DFT results

r2SCAN+rVV10 run on monoclinic TbBrCl₂ (C2/m) finished: electron mass within layers = 1.0 m_e, electron density of states mass = 1.2 m_e, effective density of conduction states at 300 K = 3.1e+19 per cm³, distance to the next conduction band = 0.37 eV, hole mass = 1.5 m_e, hole mass within layers = 2.1 m_e
r2SCAN+U run on tetragonal GaV₂O₄ (I4₁/amd) finished: calculated band gap = 0.00 eV
r2SCAN run on orthorhombic Mo₃Rh₄ (Immm) finished: energy of formation = -0.17 eV/atom
r2SCAN run on tetragonal RhIr₂Ga₃ (P4/mmm) finished: mean Bader charge (Rh) = -0.64 e, mean Bader charge (Ir) = -0.89 e, mean Bader charge (Ga) = 0.81 e
r2SCAN+U run on Sr3Mn2VO9 (P2/c) finished: hole mass (at 9° from c) = 0.85 m_e, hole mass (along b) = 1.9 m_e, hole mass (at 9° from the normal to the bc plane) = 4.2 m_e
r2SCAN run on orthorhombic Nd₃SbO₇ (Cmcm) finished: electrons per atom (filled shells, Nd 5d) = 1.2, band centre from the valence band top (filled shells, Nd 5d) = -2.28 eV, electrons per atom (filled shells, Sb 5s) = 0.7, band centre from the valence band top (filled shells, Sb 5s) = -7.83 eV, electrons per atom (filled shells, Sb 5p) = 1.1, band centre from the valence band top (filled shells, Sb 5p) = -4.43 eV
HSE06 run on RbCuCo2Br8 (P-3) finished: sizes of the largest moments within atomic spheres (Co) = 2.54 μB, sizes of the largest moments within atomic spheres (Cu) = 0.63 μB, sizes of the largest moments within atomic spheres (Br) = 0.10 μB
r2SCAN run on orthorhombic SrCaRh₂Zn (Imm2) finished: quadrupole coupling size (Zn) = 26.4 MHz, highest NQR line (Zn) = 7.56 MHz